Calculated properties

DFT (r2SCAN) run on orthorhombic Ti2Pb3 in Fdd2, using the Ti2In3 cell parameters finished: mean distance to the nearest neighbour = 2.853 Å, mean distance from the Pb site to its 12 nearest neighbours = 3.074 Å